Computed values

formula & symmetry & case & method & remark & result \\
\hline
KCuO & I4/mmm & - & r2SCAN meta-GGA & - & calculated lowest direct bandgap 1.721 eV \\
Li$_3$RuCo$_2$O$_6$ (lithium ruthenium cobalt oxide) & C2/m, No. 12 & - & r2SCAN meta-GGA & - & highest spin magnetic moment among all atomic sites 2.550 Bohr magnetons \\
SrFe2TiO6 & P4/mmm & - & rigid-ion Morse (force field) & - & average volume per atom 11 Å³ per atom \\
Ti-W-Co compound TiWCo$_6$ & P$\bar{6}$m2, No. 187 & - & GGA-PBE & - & calculated density 10.54 g/cm³; mean nearest-neighbour distance 2.476 angstrom; lattice constant a 5.093 angstrom; unit-cell parameter c 4.103 angstrom; average of the 12 shortest interatomic distances from the Ti site 2.553 angstrom \\
HfTi3Si3Ge & Pm & - & GGA-PBE & - & DOS near E$_F$ (about ±0.2 eV) 0.284 states/eV per atom \\
HfNi$_2$Si$_2$ (hafnium nickel silicide) & I4/mmm, No. 139 & +1% (001) biaxial strain & rVV10+SOC & - & calculated band gap E$_g$ 0.0 eV \\
HfMo3N4 & C2/m & +3.6% uniaxial strain along [100] & GGA-PBE & - & DOS near E$_F$ (about ±0.2 eV) 0.424 states/eV per atom; total energy per atom referenced to zero strain 23.13 meV per atom; uniaxial normal stress (compression negative) 19.04 GPa \\
CdZnTe$_2$ (cadmium zinc telluride) & P3m1, No. 156 & ε$_{biax}$ = +1.5% in the (0001) plane, all other strains zero & bond-order (force field) & without LO-TO splitting & highest phonon wavenumber at q = 0 (without LO–TO splitting) 219 cm⁻¹ \\
PbMgSSe & Pmm2, No. 25 & - & GGA-PBEsol & doubtful: the gap is so narrow that the bands may be crossed or inverted & calculated band gap E$_g$ 0.1 eV \\
ZrTa$_3$Si$_4$ (zirconium tantalum silicide) & Pm, No. 6 & under 2 GPa pressure & DFT-LDA & - & average volume per atom 15 Å³ per atom \\
Sc2TaVO8 & I-4 & +3% biaxial strain in the (001) plane & r²SCAN+rVV10 & - & hole effective mass (harmonic mean over directions) 2.060 m_0; total energy per atom referenced to zero strain 22.68 meV per atom; average in-plane stress (tensile positive) 10.56 GPa \\
Ti$_2$SiGe & Pmmm, No. 47 & -2.4% (100) biaxial strain & DFT-LDA & - & DOS near E$_F$ (about ±0.2 eV) 0.565 states/eV per atom; total energy per atom referenced to zero strain 11.36 meV per atom; average in-plane stress (tensile positive) -5.219 GPa \\